According to r2SCAN+rVV10, C12H30IKN6O6 (R-3) has a volume of 9.2 Å3/atom.

According to r²SCAN, DyMgPd (P-62m) has an occupation n_5d per Dy atom of 2.2, a centroid of the occupied Dy 5d PDOS (EF = 0) of -2.11 eV, an occupation n_4d per Pd atom of 9.4 and a centroid of the occupied Pd 4d PDOS (EF = 0) of -3.51 eV.

At the r²SCAN level, BaCu2CoSe4 (Ama2) shows an elastic constant C11 of 79.4 GPa, an elastic constant C12 of 34.9 GPa, an elastic constant C13 of 37.3 GPa, an elastic constant C22 of 66.5 GPa, an elastic constant C23 of 31.7 GPa and an elastic constant C33 of 70.0 GPa.

According to r2SCAN+U+rVV10, KPbCoCl5 (C2/c, No. 15) has a distance between the nearest cobalt and chlorine atoms of 2.27 Å, a distance between the nearest lead and chlorine atoms of 2.77 Å and a distance between the nearest potassium and chlorine atoms of 3.01 Å.

At the r²SCAN level, MgPtGa2 (Cmcm, No. 63) shows an interband part of Im ε(ω) at a photon energy of 3 eV of 14 and an interband part of Im ε(ω) at a photon energy of 5 eV of 6.5.

At the r2SCAN+rVV10 level, GdSb2 (Cmce, No. 64) shows a Gd spin moment magnitude (with SOC) of 7.07 μB.

According to r²SCAN, Ca3Pt3Ga8 (Immm, No. 71) has an unscreened plasma energy of the conduction electrons of 4.11 eV, a smallest eigenvalue of the unscreened plasma frequency tensor of 3.46 eV, a position of the lowest plasmon resonance of 13.90 eV, a solar absorptance at zero transmittance of 41 %, a visible transmittance T_vis at a film thickness of 10 nm of 20 % and an energy width ΔE of the hyperbolic window of 0.00 eV.

At the r²SCAN level, RhPd7Cu4 (P-1, No. 2) shows a volume of 13.8 Å3/atom.

At the r2SCAN+U level, Na2Ti3Cl8 (C2/m, No. 12) shows an occupation n_3d per Ti atom of 2.6, an occupied Ti 3d band centre relative to the VBM of -1.37 eV, an occupation n_3p per Cl atom of 5.6 and an occupied Cl 3p band centre relative to the VBM of -4.43 eV.

At the r2SCAN+rVV10 shifted to the HSE06 gap level, Cs3Sc2PuS6 (C2/m, No. 12) shows a computed absorption onset relative to the band gap of 0.25 eV, a lowest photon energy with direct absorption coefficient α_dir ≥ 10 μm⁻¹ of 3.51 eV, a linear absorption coefficient (direct transitions, 589 nm) of 0.00 per μm and a η_max of an ideal 0.5 μm thick solar cell (direct transitions only) of 12.6 %.

According to r²SCAN, PbTi(PO4)2 (C2/c, No. 15) has an occupation n_3p per P atom of 1.0, an occupied P 3p band centre relative to the VBM of -5.08 eV, an occupation n_2p per O atom of 5.0 and an occupied O 2p band centre relative to the VBM of -2.83 eV.

At the r2SCAN+rVV10 level, Cs2NaCuCl6 (Fm-3m, No. 225) shows a net magnetization of 0.00 Bohr magnetons per atom.